formula & symmetry & case & functional & remark & result & lab value \\
\hline
ZrO2 & Pnma & - & HSE06@PBE & - & computed width of the largest electronic gap close to EF 6.196 eV; computed HOMO-LUMO gap 6.196 eV & ZrO2 (phase not stated): band gap 5.8 eV (gate oxide) \\
Cs2ClBr & P4/mmm & Te substituting for Br, under +1.2% of biaxial strain in the (001) plane, 1 in 8 & PBEsol & - & substitutional energy 3.37 eV & - \\
antifluorite diiridium phosphide & - & - & r²SCAN & doubtful: it includes the strain energy of another functional's geometry & formation enthalpy -0.46 eV per atom & - \\
Na2GeS3 & Cmc21 & - & rSCAN & - & hole effective mass (harmonic mean over directions) 1.344 m_0 & - \\
rhombohedral K2Sn2O3 & - & - & PBE & - & density 3.841 g/cm3; average nearest-neighbor distance ⟨dNN⟩ 2.345 Å; lattice parameter a 6.141 Å; unit-cell edge length c 14.44 Å; mean K–neighbor distance (6 nearest neighbors) 3.030 Å & density 3.98 g/cm³ (rhombohedral), a = 6.001, c = 14.327 Å (rhombohedral, X-ray diffraction) \\
Ge3Si7 & P1 & neutral Ge vacancy (site 2 of 3), 30-atom cell, Ge-rich & PBE & doubtful & defect formation enthalpy ΔHf 2.97 eV & - \\
molybdenum disulfide & - & Re substitutional on Mo in a sheet, 1/12 substitution & PBE & - & lattice parameter a 3.196 Å; geometric thickness (center to center of the outermost atoms) 3.115 Å; avg. dopant–NN distance (6 neighbors) 2.389 Å; per-atom area change ΔA/A0 0.802 % & - \\
KInS2 & R-3m & - & mBJ & - & computed width of the largest electronic gap close to EF 3.375 eV; computed HOMO-LUMO gap 3.375 eV & - \\
Pd4Co2Si3 & Amm2 & (010) surface, 15.5 Å film & PBEsol & - & D(E) averaged from about 0.2 eV below to about 0.2 eV above EF 0.642 states/eV per atom; spin polarization P close to the Fermi level -31.25 %; largest local spin magnetic moment μ_spin 0.747 Bohr magnetons & - \\
zinc silicon phosphide & R3m & (11-20) face, 3.8 Å thick film & PBEsol & - & electron affinity (EA) 4.35 eV & - \\
CsRbClI & R3m & (11-20) face, 10.2 Å thick film & HSE06 & - & computed direct band gap 4.465 eV & - \\
Mg2ZnCl6 & - & Br substituting for Cl (next to 1 Mg and 2 Zn) in a sheet, 1 in 18 & LDA & - & electron affinity (EA) 3.21 eV & - \\